First-principles data

a Si dangling bond (backed by two O and one Si) near the interface of SiO2 on Si0.75Ge0.25(110) strained to Si, 1.4 Å into the amorphous SiO2 from interface 1, total charge 0, reaction: Si-H + HF → Si-F + H2 | r²SCAN + harmonic transition-state theory (remark: one path at one site in one model; only H's modes are counted; no tunnelling; not checked against measurements) | factor by which the forward reaction is faster with hydrogen than with deuterium at 125 °C 3.6 | factor by which the forward reaction is faster with hydrogen than with deuterium at 400 °C 2.4
non-crystalline SiO₂ carrying 4.1 OH per nm² of surface, N atom (in C8H25MoN4; bonded to 2 C and Mo; one of 3 alike) of reacted Mo(NMe2)4 (turned into C8H25MoN4 (with H from the slab, on O)), coverage = 0.69/nm2 | r²SCAN ΔSCF on r²SCAN+rVV10 geometries (remark: not checked against measurements; one small patch, and a learned potential made the glass; the surface is metastable, as it has a lower form; other products may be lower) | core-level N 1s binding-energy shift (relative to N bonded to 2 C and Mo in gaseous Mo(NMe2)4) -0.10 eV | initial-state part of the N 1s shift (relative to N bonded to 2 C and Mo in gaseous Mo(NMe2)4) 0.58 eV | final-state (screening) part of the N 1s shift (relative to N bonded to 2 C and Mo in gaseous Mo(NMe2)4) -0.68 eV
amorphous In-Zn oxide (In:Zn = 1:5), O atom (bonded to 4 Zn; 2.78 Å from the defect) at an O vacancy holding one H (charge -1; as H on metal; the missing O was bonded to 1 In and 3 Zn; nearest metals Zn at 1.8 Å, Zn at 2.2 Å, In at 2.3 Å, Zn at 2.5 Å and Zn at 3.1 Å) | r²SCAN (remark: not checked against measurements; a learned potential made the glass; it may ionize in a larger cell; metals trap two of the electrons, and in HSE06 such forms are almost never as stable as charge +1; without the cell's charged background, about 0.2 eV higher per unit of positive charge; with the core hole its sign may differ) | initial-state O 1s core-level shift (CLS) from the mean O binding energy in the defect-free film 0.20 eV | O 1s binding energy shift without final-state effects, relative to the same atom in the absence of the defect -0.17 eV
gas-phase ion-pair formation e⁻ + nBuNH2 → NH2CH2CH2⁺ (rearranged) + C2H5⁻ + e⁻, parent molecule: butylamine | B2GP-PLYP-D3(BJ)//ωB97X-D3(BJ) (remark: not checked against measurements) | reaction threshold energy from thermochemistry at 0 K 9.17 eV
amorphous In-Ga-Zn oxide (In:Ga:Zn = 10:1:1), In atom (neighbours O at 2.08, 2.15, 2.16 and 2.18 Å; nearest metal In at 2.99 Å; 2.9 Å from the defect) with the most spin in its sphere at an O vacancy holding one H (charge 0; as H on metal; the missing O was bonded to 4 In; nearest metals In at 1.9 Å, In at 2.3 Å, Zn at 2.6 Å, In at 2.8 Å and In at 2.9 Å) | LAK on r²SCAN geometries (remark: a learned potential made the glass; it may ionize in a larger cell; this form is never the stable one in HSE06) | site-projected s spin magnetisation (PAW sphere) 0.097 electrons | spin-up minus spin-down p occupancy of the atom's PAW sphere 0.086 electrons | on-site d spin population (PAW sphere) 0.007 electrons
GaN (wurtzite), Gd content 16.7% of cation sites, (0001) film, +3% biaxial strain, Ga₄₀Gd₈N₄₈ SQS cell, homogeneous polarization switching via the h-BN-like structure | PBEsol (remark: not checked against measurements) | transition-state energy for polarization switching, relative to the initial polar state 312.7 meV per formula unit | energy of the switched state relative to the initial state, with the dopant sites unchanged 1.0 meV per formula unit
elementary step CH₃F* + * → CH₃* + F* on Al₃Ti(110) with Al termination | RPBE//rev-vdW-DF2 | forward barrier Ea,fwd, referenced to the adsorbed reactant 0.60 eV | transition-state energy referenced to the vapor-phase reactant 0.67 eV
atomic Br adsorbed on bare C54-TiSi2(001), adsorbate loading of 0.64 per nm² | vdW-DF2 (remark: not checked against measurements; the clean slab may have lower forms; the thin slab distorts; the surface is metastable, as it has a lower form; a bond of the surface opens) | adsorption energy (negative if bound) -3.18 eV | ΔE_ads relative to ½ Br₂(g) -2.12 eV
SiGe (F-43m) with In replacing 3.12% of the Ge atoms (7.3×10²⁰ cm⁻³), ordered alloy supercell, periodic charge-neutral doping, pristine r2SCAN lattice constants, SOC not included | TASK on r²SCAN geometries (remark: not checked against measurements) | energy of the L valley above the CBM (undoped) 0.541 eV | conduction valley shift (EL − Ec)_doped − (EL − Ec)_undoped 0.018 eV
NiAs-type VP | optB88-vdW//rev-vdW-DF2 (remark: not checked against measurements) | formation energy per atom (from solid V and black phosphorus) -0.81 eV per atom
polar orthorhombic (Pca21) ZrO2 with Al on 6.25% of the cation sites and compensating vacancies on 1.56% of the O sites, stress-free, one quasi-random Zr30Al2O63 cell, uniform polarization reversal with oxygen crossing the cation planes, through Pbcm | r²SCAN (remark: the same calculation in r2SCAN+rVV10 missed its lab check; real films switch at far lower fields) | intrinsic coercive field for forward switching, from the steepest slope of the energy path 16.5 MV/cm | theoretical intrinsic coercivity from the steepest slope of the polarization-reversal path, backward 13.3 MV/cm
monoclinic HfO₂, pair made of a substitutional W impurity at the Hf site and an O vacancy defect, lowest-energy configuration for each charge state | DD-r²SCAN (remark: the supercell may bias an open shell's anisotropy; not checked against measurements) | lowest diagonal component of the elastic dipole tensor in its principal axes, for charge state -1 and a Fermi level at the valence band edge (positive if it swells the crystal) -6.2 eV | intermediate principal value of the elastic dipole tensor (positive = expansive) for charge state -1, Fermi level at the VBM 0.4 eV | P_max(q = -1, EF = E_VBM), largest eigenvalue of the elastic dipole tensor (positive = expansion) 5.0 eV